Computed values

transition state in the aqueous cleavage of the Nb-N bond of NbO(OH)2-NHNbO(OH)2 (a cluster model of the oxidised surface of a nitride of Nb) by OH⁻, 3 further explicit waters, etchant at 1 mol/L, hydrolysis; at this point: Nb-N breaks; ωB97M-V/SMD//B3LYP-D4; Nb-N WBO (bond to leaving group) 0.07